When the splitting of surface-bound CH₂N into surface-bound CH₂ and one nitrogen adatom on the molybdenum/silicon-terminated (110) face of tetragonal MoSi₂ is calculated with r²SCAN+rVV10//rev-vdW-DF2 (remark: not checked against measurements), the reaction energy E_rxn, non-interacting separate adsorbates is -0.64 eV. We ran rev-vdW-DF2//r²SCAN+rVV10 on the reaction O-Hf(OiPr)3* → O-Hf(OH)(OiPr)2* + MeCH=CH2 (alkene elimination; following O-H* + Hf(OiPr)4 → O-Hf(OiPr)3* + iPrOH; the grafted Hf is bonded to one O and one OH of the surface) on (101) face of α-cristobalite (SiO₂) bearing 4.9 single silanols (≡Si–OH) per square nanometre (simulation cell of area 1.63 nm²) (remark: not checked against measurements) and found that its reaction energy ΔE with the products at infinite separation is 1.04 eV, its reaction energy to the infinitely separated products, at the most favorable site found is 0.87 eV, its reaction energy to the adsorbed products, before desorption is 0.53 eV and its desorption energy E_des of the gaseous product is 0.51 eV. We ran rev-vdW-DF2 on loss of N(CH₃)₂ from cyclopentadienyl Al(N(CH₃)₂)2(Cp)* to give Al(N(CH₃)₂)(Cp)* and N(CH₃)₂* on the Al termination of Ni₂Al₃(101̄1) (remark: this method puts whole depositions too far uphill; an adsorbate's ring lies on the surface, and has nearly left its metal) and found that its reaction energy E_rxn, non-interacting separate adsorbates is -0.17 eV. We ran rev-vdW-DF2 on surface decomposition of CH₃CHC* to CH₂CHC* + H* on the Si termination of Mo₅Si₃(110) (remark: not checked against measurements) and found that its reaction energy E_rxn, non-interacting separate adsorbates is -0.04 eV. We ran r²SCAN on r²SCAN+rVV10 geometries on the reaction Hf-O + HCl → Hf-Cl + H-O of one molecule with one Hf-O bond in glassy Hf₂Si₂O₅N₂ (scission of one 1.96 Å bond chosen for its low-energy product, with 6 O around the attacked hafnium and 2 Hf subtending 147° at the leaving oxygen) (remark: the same calculation in r2SCAN+rVV10 missed its lab check on reaction energies; a learned potential made the glass; other bonds change too; the search is unsure in glasses with a metal; the molecule splits at another bond first; the attacked bond doesn't fully break) and found that its ΔE_rxn (vs. free molecule + empty glass, negative = favourable) is -1.51 eV. When bond scission in adsorbed CH₂CHCC yielding CHCHCC* + H* on the Si/Ti-terminated (131) plane of the C54 polymorph of TiSi₂ (Miller indices for a < b < c) is calculated with RPBE//rev-vdW-DF2 (remark: not checked against measurements), the reaction energy E_rxn, non-interacting separate adsorbates is 0.31 eV. When the ligand transfer F* + TiCl4 → Cl* + TiFCl3, which hands Cl to a top Ga atom (originally bonded to 3 F and 2 O; already with 2 Cl in place of as many F) on fluorinated β-Ga₂O₃(010) with 11.6 F/nm² (cell area 1.37 nm²) is calculated with ωB97M-V//r²SCAN+rVV10 (remark: not checked against measurements; the ligand ends on another atom; the surface is metastable, as it has a lower form), the energy of the separated products relative to the most strongly bound state found is 1.32 eV. We ran RPBE//rev-vdW-DF2 on the reaction SiH2F2* → SiHF2* + H* on Si-terminated ZrSi2(021) (axes c < a < b) (remark: not checked against measurements) and found that its reaction energy E_rxn, non-interacting separate adsorbates is -0.99 eV.